DFT results

GGA-PBEsol predicts that a nitrogen substitutional on sulfur (next to 1 Cu, 1 Mn and 2 Zr) in CuMnZrS4 in #74 (1 out of 16) has a DOS near EF (about ±0.4 eV) of 0.360 states/eV per atom, a spin polarisation near the Fermi level of -28.46 %, a net spin magnetic moment per cell of 9.758 μ_B and a largest local spin magnetic moment μ_spin of 2.703 μ_B.
HSE06 hybrid DFT gives a neutral titanium vacancy defect (site 2 of 2) in TiMoSiC3 in #156 (simulation box of 48 atoms) a DOS near EF (about ±0.4 eV) of 0.171 states/eV per atom.
HSE06 hybrid DFT predicts that MgNiP in P63/mmc has a DOS near EF (about ±0.4 eV) of 0.414 states/eV per atom.
DFT-LDA predicts that a neutral yttrium-on-scandium antisite in YSc2GaN in #123 (simulation box of 30 atoms) has a DOS near EF (about ±0.4 eV) of 0.445 states/eV per atom.
GGA-PBEsol predicts that a platinum substitutional on palladium (site 2 of 3) in La2Pd4AuSb3 in #21 (1 out of 12) has a DOS near EF (about ±0.4 eV) of 0.467 states/eV per atom.
DFT-LDA predicts that a neutral gallium vacancy defect (site 3 of 6) in Ga2NAs in #6 (simulation box of 24 atoms) has a DOS near EF (about ±0.4 eV) of 0.210 states/eV per atom.
SOGGA gives CaRuGa2 in #166 a DOS near EF (about ±0.4 eV) of 0.499 states/eV per atom.
HSE06 hybrid DFT gives a neutral W-on-Ta antisite (next to 12 Co, 3 Ta and 1 W) in Ta2NbWCo8 in P3m1 (36-atom cell) (remark: doubtful: the cells may be in different spin or electronic states, so their differences needn't come from the stated change) a DOS near EF (about ±0.4 eV) of 0.493 states/eV per atom, a spin polarisation near the Fermi level of -4.74 %, a net spin magnetic moment per cell of 54.91 μ_B and a largest local spin magnetic moment μ_spin of 2.235 μ_B.
r2SCAN+SOC gives a magnesium substitutional on indium in PdNiIn4 in #69 (1 out of 16) a DOS near EF (about ±0.4 eV) of 0.423 states/eV per atom.
r2SCAN+rVV10 gives a neutral nickel-on-silicon antisite in Hf2NiSi2 in #127 (simulation box of 30 atoms) a DOS near EF (about ±0.4 eV) of 0.377 states/eV per atom.
r2SCAN-L predicts that LaNi3Si2 in #194 has a DOS near EF (about ±0.4 eV) of 0.637 states/eV per atom.
GGA-PBEsol predicts that a cadmium substitutional on aluminum (next to 8 Al and 4 Ta) in TiTaNiAl5 in #123 (1 out of 20) has a DOS near EF (about ±0.4 eV) of 0.812 states/eV per atom, a spin polarisation near the Fermi level of 1.35 % and a largest local spin magnetic moment μ_spin of 0.364 μ_B.
rev-vdW-DF2 predicts that a rubidium substitutional on barium (site 1 of 2) in 9R-BaRuO3 (dopant: Rb, 16.7%) has a DOS near EF (about ±0.4 eV) of 0.571 states/eV per atom.
r2SCAN meta-GGA predicts that Cd substituting for Mn in Mn2Co4AlGe in R-3m (1 in 8) has a DOS near EF (about ±0.4 eV) of 0.529 states/eV per atom, a spin polarisation near the Fermi level of 10.44 %, a net spin magnetic moment per cell of 36.94 μ_B and a largest local spin magnetic moment μ_spin of 3.238 μ_B.
optPBE-vdW predicts that a platinum substitutional on iron in FeAl6 in #63 (1 out of 4) has a DOS near EF (about ±0.4 eV) of 0.371 states/eV per atom.
GAM predicts that NaCaNi4In4 in #2 has a DOS near EF (about ±0.4 eV) of 0.670 states/eV per atom.
PBEsol+SOC predicts that U3Ru2RhSn3 in #174 has a DOS near EF (about ±0.4 eV) of 1.727 states/eV per atom, a largest local spin magnetic moment μ_spin of 1.378 μ_B, a maximum absolute site-resolved orbital moment m_orb of 1.896 μ_B and a mixing energy relative to URuSn and URhSn in the P31m structure of 2.692 meV/atom.
v2-sregTM predicts that neutral interstitial titanium in Ti4P3 in #220 (simulation box of 28 atoms) has a DOS near EF (about ±0.4 eV) of 0.655 states/eV per atom.
GGA-PBEsol gives Pu2RuOsB8 in #38 (remark: not the ground state) a DOS near EF (about ±0.4 eV) of 0.863 states/eV per atom, a spin polarisation near the Fermi level of 70.19 %, a largest local spin magnetic moment μ_spin of 4.117 μ_B and a mixing energy relative to PuOsB4 and PuRuB4 in the Cmmm structure of -1.298 meV/atom.
r2SCAN+SOC predicts that Ba3Sr2In4 in #164 has a DOS near EF (about ±0.4 eV) of 0.719 states/eV per atom.
HSE06 hybrid DFT predicts that an aluminum substitutional on cobalt in Ta2Co in #140 (1 out of 8) (remark: doubtful: the average over energy may be far from the value at the Fermi level itself, and can even change the other way) has a DOS near EF (about ±0.4 eV) of 0.667 states/eV per atom.
GGA-PBEsol gives a selenium substitutional on sulfur (next to 6 Y) in SrY2S3 in #164 (1 out of 12) a DOS near EF (about ±0.4 eV) of 0.323 states/eV per atom.
GGA-PBEsol gives Pt substituting for Au (site 3 of 3) in Sc3NiAu2 in P-3m1 (25% Pt) a DOS near EF (about ±0.4 eV) of 0.750 states/eV per atom.
HSE06 hybrid DFT predicts that a neutral zirconium vacancy defect (site 1 of 4) in Zr8C4O in #115 (simulation box of 26 atoms) has a DOS near EF (about ±0.4 eV) of 0.380 states/eV per atom.
HSE06 hybrid DFT predicts that La3Ag3Zn8 in #12 has a DOS near EF (about ±0.4 eV) of 0.467 states/eV per atom.
r2SCAN meta-GGA predicts that a neutral tin vacancy defect (site 4 of 6) in Sn3Ge3Si in #8 (simulation box of 42 atoms) (remark: doubtful) has a DOS near EF (about ±0.4 eV) of 0.165 states/eV per atom.
r2SCAN meta-GGA gives a hafnium substitutional on yttrium (site 1 of 2) in YSi3 in #139 (dopant: Hf, 12.5%) a DOS near EF (about ±0.4 eV) of 0.346 states/eV per atom.
HSE06 hybrid DFT gives an yttrium substitutional on lanthanum in La3IrIn3Sn2 in #189 (dopant: Y, 16.7%) a DOS near EF (about ±0.4 eV) of 0.264 states/eV per atom.
HSE06 hybrid DFT predicts that a neutral palladium vacancy defect in V3PdCu in #107 (simulation box of 25 atoms) has a DOS near EF (about ±0.4 eV) of 0.604 states/eV per atom.
HSE12s predicts that Sb substituting for Te in 1T-HfTe2 in P-3m1 (1 in 18) has a DOS near EF (about ±0.4 eV) of 0.160 states/eV per atom.
mBEEF predicts that Cr3Si-type Mo3Al has a DOS near EF (about ±0.4 eV) of 0.427 states/eV per atom.
SG4 gives O substituting for S in Pd3In2S2 in R-3m (1 in 8) a DOS near EF (about ±0.4 eV) of 0.427 states/eV per atom.